Calculated properties

crystal, case, theory, remark, result
V_O near the a-SiO2/a-InGaZnO4 interface, "5.9 Å into the amorphous SiO2 from interface 2, total charge 0, reaction: Si-Si + H2O → Si-OH + H-Si", hybrid DFT (HSE06), one path at one site in one model; not checked against measurements, ΔE‡ (forward) 1.96 eV; activation energy of the reverse reaction 1.82 eV; ΔE = E_final − E_initial 0.14 eV
an O vacancy near the interface of amorphous Al2O3 on bixbyite In2O3(001), "1.1 Å into the amorphous Al2O3 from interface 2, total charge +1, reaction: H in the O vacancy → the vacancy + H on a nearby anion", hybrid DFT (HSE06), "one path at one site in one model; an end point may not be fully relaxed; more than one step, with one saddle converged; the path dips below its start; not checked against measurements", ΔE‡ (forward) 1.63 eV
O vacancy near the interface of SiO2 on the polar faces of 4H-SiC, "5.2 Å into the amorphous SiO2 from interface 1, the Si face, (0001), of 4H-SiC against SiO2, total charge 0, reaction: Si-Si + H2 → Si-H + H-Si", hybrid DFT (HSE06), one path at one site in one model; not checked against measurements, ΔE‡ (forward) 2.02 eV; activation energy of the reverse reaction 3.35 eV; ΔE = E_final − E_initial -1.33 eV
V_O near the a-Al2O3/a-InGaZnO4 interface, "1.2 Å into the amorphous Al2O3 from interface 1, total charge +1, reaction: H in the O vacancy → the vacancy + H on a nearby anion", hybrid DFT (HSE06), one path at one site in one model; the reactants have a lower arrangement; not checked against measurements, ΔE‡ (forward) 1.87 eV
near-interface arsenic dangling bond (backed by two gallium atoms and one aluminum atom) in a stack of Al2O3 on arsenic-terminated GaAs(001), "1.0 Å into the GaAs from interface 2, the lower As-terminated (001) face of GaAs against Al2O3, total charge +1, reaction: As-H + H on an anion → bare As + H2", hybrid DFT (HSE06), "one path at one site in one model; the bonds that change differ from those named; an end point may not be fully relaxed; more than one step, with one saddle converged; the path dips below its start; the reactants have a lower arrangement; not checked against measurements", ΔE‡ (forward) 0.36 eV
an O vacancy near the interface of monoclinic HfO2(001) on amorphous SiO2, "2.2 Å into the amorphous SiO2 from interface 1, total charge 0, reaction: among the atoms of Si-Si + HF, a step that breaks Hf-F, O-Si, Si-F, Si-O and Si-H and forms Si-H and Si-F", r2SCAN+rVV10, one path at one site in one model; a more direct path may be much lower; not checked against measurements, ΔE‡ (forward) 2.20 eV; activation energy of the reverse reaction 0.37 eV
V_O near the a-HfO2/a-InGaZnO4 interface, "0.0 Å into the amorphous HfO2 from interface 1, total charge +1, reaction: H in the O vacancy → the vacancy + H on a nearby anion", HISS, "one path at one site in one model; an end point may not be fully relaxed; may include a change elsewhere in the stack; more than one step, with one saddle converged; the path dips below its start; not checked against measurements", ΔE‡ (forward) 1.45 eV
Ge dangling bond bonded to two Si atoms and one Ge atom near the interface between SiO2 and fully relaxed Si0.5Ge0.5(001), "0.9 Å into the Si0.5Ge0.5 from interface 1, total charge +1, reaction: Ge-H + H on an anion → bare Ge + H2", hybrid DFT (HSE06), one path at one site in one model; the reactants have a lower arrangement; this method missed its lab check, ΔE‡ (forward) 0.66 eV; ΔE = E_final − E_initial 0.15 eV
regular Zn-O bond near the a-HfO2/a-InGaZn4O7 interface, "1.9 Å into the amorphous InGaZn4O7 from interface 2, total charge 0, reaction: Zn-O + H2O → Zn-OH + H-O", r2SCAN+rVV10, one path at one site in one model; not checked against measurements, ΔE‡ (forward) 0.85 eV; activation energy of the reverse reaction 0.37 eV; ΔE = E_final − E_initial 0.48 eV
SiO2 on Si(001), "Si dangling bond (backed by three Si, a model of the Pb1 centre) near the interface, 0.6 Å into the Si from interface 2, total charge 0, reaction: Si-H + H2O → Si-OH + H2", hybrid DFT (HSE06), one path at one site in one model; not checked against measurements, ΔE‡ (forward) 1.49 eV
Si DB backed by three C atoms near the 4H-SiC(0001)/Al2O3 interface, "0.8 Å into the 4H-SiC from interface 1, the Si face, (0001), of 4H-SiC against Al2O3, total charge 0, reaction: Si-H → bare Si + H in a nearby bond", RPBE, one path at one site in one model; the bonds that change differ from those named; the same calculation in HSE06 missed its lab check, ΔE‡ (forward) 4.05 eV; activation energy of the reverse reaction 0.42 eV; ΔE = E_final − E_initial 3.63 eV
N dangling bond (backed by three Ga) near the interface of HfO2 on GaN(0001), "1.1 Å into the GaN from interface 2, the N face, (000-1), of GaN against HfO2, total charge 0, reaction: N• + H2 → N-H + H", RPBE, "one path at one site in one model; the start is hardly a minimum; the released atom ends up bonded, not free; no saddle lies above both ends; not checked against measurements", ΔE‡ (forward) 0.00 eV